At the MACE-MPA-0 (machine-learned potential) level, Mn6ZnGe (space group P-6m2) shows an elastic modulus C44 of 47.97 GPa, a ν_VRH of 0.243, a longitudinal wave velocity of the polycrystalline aggregate of 4.741 km/s, a polycrystalline transverse sound velocity of 2.762 km/s and a Debye temperature derived from elastic moduli of 396.4 K. At the vdW-DF level, Au3Cu (space group I4/mmm) shows an elastic modulus C44 of 34.39 GPa. According to EAM (force field), Ti2Mg5 (space group R-3m, #166) has an elastic modulus C44 of 15.80 GPa, a ν_VRH of 0.323, a longitudinal wave velocity of the polycrystalline aggregate of 5.726 km/s, a polycrystalline transverse sound velocity of 2.929 km/s and a Debye temperature derived from elastic moduli of 353.2 K. At the optPBE-vdW level, Sc3In (space group Pm-3m, #221) shows an elastic modulus C44 of 38.42 GPa, a ν_VRH of 0.279, a longitudinal wave velocity of the polycrystalline aggregate of 4.830 km/s, a polycrystalline transverse sound velocity of 2.674 km/s and a Debye temperature derived from elastic moduli of 311.3 K. In experiments on Sc3In (P63/mmc), the Debye temperature is 343 K (from elastic constants, sound velocity). According to PET-OMat-S (machine-learned potential), Na2InAlTe4 (space group I-4, #82) (remark: doubtful: it relaxed to a cell whose proportions differ from the given one's by over 8%) has an elastic modulus C44 of 10.63 GPa, a ν_VRH of 0.348, a longitudinal wave velocity of the polycrystalline aggregate of 2.812 km/s, a polycrystalline transverse sound velocity of 1.359 km/s and a Debye temperature derived from elastic moduli of 136.0 K. According to EAM (force field), FeCoNi2 (space group I4/mmm, #139) has an elastic modulus C44 of 112.3 GPa and a ν_VRH of 0.325. According to PET-OMat-S (machine-learned potential), WCo4 (space group I4/m, #87) has an elastic modulus C44 of 162.0 GPa, a ν_VRH of 0.281, a longitudinal wave velocity of the polycrystalline aggregate of 5.460 km/s, a polycrystalline transverse sound velocity of 3.016 km/s and a Debye temperature derived from elastic moduli of 442.5 K. At the PET-OMat-S (machine-learned potential) level, Co3Pd5 (space group P4/mmm, #123) shows an elastic modulus C44 of 95.89 GPa, a ν_VRH of 0.297, a longitudinal wave velocity of the polycrystalline aggregate of 4.856 km/s, a polycrystalline transverse sound velocity of 2.608 km/s and a Debye temperature derived from elastic moduli of 361.3 K. At the MACE-MPA-0 (machine-learned potential) level, Zr3IrNi3Si5 (space group R3m, #160) shows an elastic modulus C44 of 6.82 GPa, a ν_VRH of 0.436, a longitudinal wave velocity of the polycrystalline aggregate of 4.660 km/s, a polycrystalline transverse sound velocity of 1.567 km/s and a Debye temperature derived from elastic moduli of 208.8 K. According to PET-OMat-S (machine-learned potential), Au3SiTe4 (space group I-42m, #121) has an elastic modulus C44 of 21.36 GPa, a ν_VRH of 0.366, a longitudinal wave velocity of the polycrystalline aggregate of 3.050 km/s, a polycrystalline transverse sound velocity of 1.401 km/s and a Debye temperature derived from elastic moduli of 150.7 K. At the PET-OMAD-S (machine-learned potential) level, Mg4GaSn5 (space group P4/mmm, #123) shows an elastic modulus C44 of 11.10 GPa, a ν_VRH of 0.394, a longitudinal wave velocity of the polycrystalline aggregate of 3.354 km/s, a polycrystalline transverse sound velocity of 1.401 km/s and a Debye temperature derived from elastic moduli of 166.1 K. At the MACE-MPA-0 (machine-learned potential) level, NaCa2GaO4 (space group I-42m, #121) (remark: doubtful: it relaxed to a cell whose proportions differ from the given one's by over 8%) shows an elastic modulus C44 of 38.60 GPa, a ν_VRH of 0.339, a longitudinal wave velocity of the polycrystalline aggregate of 5.335 km/s, a polycrystalline transverse sound velocity of 2.635 km/s and a Debye temperature derived from elastic moduli of 350.1 K. According to PBEsol, Fr2PdF6 (space group Fm-3m) has an elastic modulus C44 of 6.76 GPa, a ν_VRH of 0.330, a longitudinal wave velocity of the polycrystalline aggregate of 2.118 km/s, a polycrystalline transverse sound velocity of 1.068 km/s and a Debye temperature derived from elastic moduli of 129.1 K. According to PET-MAD-S 1.6 (machine-learned potential), Mg4S2SeTe (space group P3m1, #156) has an elastic modulus C44 of 16.48 GPa, a ν_VRH of 0.333, a longitudinal wave velocity of the polycrystalline aggregate of 4.966 km/s, a polycrystalline transverse sound velocity of 2.487 km/s and a Debye temperature derived from elastic moduli of 280.0 K. According to PET-MAD-S 1.6 (machine-learned potential), CuGaSeS (space group P-4) has an elastic modulus C44 of 43.10 GPa, a ν_VRH of 0.307, a longitudinal wave velocity of the polycrystalline aggregate of 4.726 km/s, a polycrystalline transverse sound velocity of 2.495 km/s and a Debye temperature derived from elastic moduli of 304.9 K. At the PET-MAD-S 1.6 (machine-learned potential) level, Zr3TiC2Ga2 (space group P3m1, #156) (same cell size and shape as Zr3TiC2Sn2) shows an elastic modulus C44 of 65.74 GPa, a ν_VRH of 0.162, a longitudinal wave velocity of the polycrystalline aggregate of 5.766 km/s, a polycrystalline transverse sound velocity of 3.661 km/s and a Debye temperature derived from elastic moduli of 463.1 K. At the PBEsol level, Ba2NiAl (space group R3m, #160) shows an elastic modulus C44 of 2.84 GPa. According to PET-OMat-S (machine-learned potential), LaRuOsSi2 (space group I-4m2, #119) has an elastic modulus C44 of 74.45 GPa, a ν_VRH of 0.253, a longitudinal wave velocity of the polycrystalline aggregate of 5.000 km/s, a polycrystalline transverse sound velocity of 2.876 km/s and a Debye temperature derived from elastic moduli of 362.7 K. At the SevenNet-l3i5 (machine-learned potential) level, HgSc2Zr (space group P4/mmm, #123) shows an elastic modulus C44 of 26.84 GPa, a ν_VRH of 0.355, a longitudinal wave velocity of the polycrystalline aggregate of 3.400 km/s, a polycrystalline transverse sound velocity of 1.610 km/s and a Debye temperature derived from elastic moduli of 188.8 K. According to r²SCAN, Na4NpO5 (space group I4/m, #87) (remark: doubtful) has an elastic modulus C44 of 46.10 GPa, a ν_VRH of 0.215, a longitudinal wave velocity of the polycrystalline aggregate of 4.547 km/s, a polycrystalline transverse sound velocity of 2.739 km/s and a Debye temperature derived from elastic moduli of 384.9 K. At the EAM (force field) level, TiW2Cu (space group P4mm) (remark: doubtful: it relaxed to a cell whose proportions differ from the given one's by over 8%) shows an elastic modulus C44 of 107.9 GPa, a ν_VRH of 0.296, a longitudinal wave velocity of the polycrystalline aggregate of 4.855 km/s, a polycrystalline transverse sound velocity of 2.613 km/s and a Debye temperature derived from elastic moduli of 348.1 K. According to MACE-MPA-0 (machine-learned potential), RuAu3Al4 (space group P4/mmm, #123) has an elastic modulus C44 of 34.68 GPa, a ν_VRH of 0.426, a longitudinal wave velocity of the polycrystalline aggregate of 4.034 km/s, a polycrystalline transverse sound velocity of 1.448 km/s and a Debye temperature derived from elastic moduli of 196.9 K. At the MACE-MPA-0 (machine-learned potential) level, Hf2CoAl3 (space group P63/mmc) shows an elastic modulus C44 of 84.14 GPa, a ν_VRH of 0.260, a longitudinal wave velocity of the polycrystalline aggregate of 5.232 km/s, a polycrystalline transverse sound velocity of 2.979 km/s and a Debye temperature derived from elastic moduli of 389.2 K. According to EAM (force field), Ta5W4Mo (space group P4/mmm, #123) has an elastic modulus C44 of 115.3 GPa, a ν_VRH of 0.316, a longitudinal wave velocity of the polycrystalline aggregate of 4.639 km/s, a polycrystalline transverse sound velocity of 2.407 km/s and a Debye temperature derived from elastic moduli of 313.5 K.